Simulation summary

1. Cu(100), with half a layer of Cl in fourfold hollows (c(2×2)), recoil ejection of CuCl from the surface, single trajectory, E_recoil = 6.222 eV, whole-group kick of CuCl (shared ligands counted) outward along the normal, 8 Cu-Cu + 1 Cu-Cl + 3 Cl-Cu anchoring bonds, Cu depth 1.66 Å below the highest atom, 1.01 nm² cell at 0 K: r2SCAN molecular dynamics CuCl kinetic energy perpendicular to the surface at 134.57 fs 2.01 eV, CuCl kinetic energy perpendicular to the surface at 162.53 fs 1.53 eV, CuCl kinetic energy perpendicular to the surface at 194.78 fs 1.00 eV, CuCl kinetic energy perpendicular to the surface at 236.71 fs 0.51 eV, CuCl kinetic energy perpendicular to the surface at 294.49 fs 0.28 eV